Calculated properties

KNa3C4N4 in Fmm2 | PET-OMAD-S (machine-learned potential) | V/N: 17 Å³ per atom
Ga<sub>5</sub>N<sub>2</sub>PAs<sub>2</sub> in No. 160 | HSEsol | V/N: 17 Å³ per atom
In<sub>5</sub>P<sub>2</sub>AsNSb in No. 8 | r²SCAN | V/N: 25 Å³ per atom
Mo2Cr3Fe in R-3m, +3% uniaxial strain along [11-20] | r²SCAN | V/N: 13 Å³ per atom
PbLa2SnO6 in R3 | SCAN+rVV10 | V/N: 16 Å³ per atom
ordered Ta<sub>1.5</sub>Nb<sub>0.5</sub>Mo in No. 123 | LDA | V/N: 16 Å³ per atom
BaCa<sub>2</sub>Br<sub>6</sub> in No. 162 | PET-OMat-S (machine-learned potential) | V/N: 38 Å³ per atom
Rb<sub>2</sub>CdF<sub>2</sub>Cl<sub>2</sub> in No. 139 | PBEsol | V/N: 23 Å³ per atom
RbNa2TaSe4 in I-42m, at 8 GPa | optB88-vdW | V/N: 25 Å³ per atom
Cu<sub>2</sub>InAlSe<sub>4</sub> in No. 82, (001)-plane biaxial strain: -0.75% | SevenNet-l3i5+D3(BJ) (machine-learned potential) | V/N: 23 Å³ per atom
Na<sub>3</sub>ZnF<sub>6</sub> in No. 12 | r²SCAN | V/N: 13 Å³ per atom
SrMg2Au in Cmcm | PBEsol+U | V/N: 25 Å³ per atom
TiCr<sub>5</sub> in No. 12 | r2SCAN-L | V/N: 12 Å³ per atom
AgCuAl<sub>2</sub>Se<sub>4</sub> in No. 121 | PET-OMAD-S (machine-learned potential) | V/N: 23 Å³ per atom
NbTiSi<sub>2</sub> in No. 31 | PBEsol | V/N: 15 Å³ per atom
Sr<sub>2</sub>Ir in No. 225 | r²SCAN | V/N: 31 Å³ per atom
AgHSe in Aem2, +3% biaxial strain in the (100) plane | SCAN+rVV10 | V/N: 21 Å³ per atom
B3As2Sb in I-4m2, -2% biaxial strain in the (001) plane | OFR2 | V/N: 15 Å³ per atom
Y2Sc2CAs2 in I4/mmm | r²SCAN | V/N: 20 Å³ per atom
Ta<sub>2</sub>W<sub>2</sub>Ti in No. 12 | HSE03+SOC | V/N: 17 Å³ per atom
InGa<sub>4</sub>PSb<sub>4</sub> in No. 160 | WC | V/N: 29 Å³ per atom
Ti4Zn3Hg in I4/mmm | MACE-MPA-0 (machine-learned potential) | V/N: 16 Å³ per atom
Mg3HgO4 in P3m1 | r²SCAN | V/N: 13 Å³ per atom
NaLaAuBi in No. 216 | PET-OMat-S (machine-learned potential) | V/N: 28 Å³ per atom
AuBiOTe in No. 67, at 3 GPa | PET-MAD-S 1.6 (machine-learned potential) | V/N: 21 Å³ per atom
La2Co3Ni in R-3m | MACE-MPA-0 (machine-learned potential) | V/N: 16 Å³ per atom
MgScCu3Ag in R3m | HSE06 | V/N: 16 Å³ per atom
beta-Nb<sub>2</sub>C in No. 162 | PET-OMAD-S (machine-learned potential) | V/N: 14 Å³ per atom
ZrNbCN in No. 123 | WC | V/N: 11 Å³ per atom
triclinic AlScCu2S3Se in P1, triclinic | HSE06 | V/N: 21 Å³ per atom
Sn<sub>2</sub>Pb<sub>3</sub>Si<sub>3</sub> in No. 38 | PBEsol | V/N: 31 Å³ per atom
CrRh<sub>4</sub> in No. 87, uniaxially strained by -0.5% along [100] | PBEsol | V/N: 13 Å³ per atom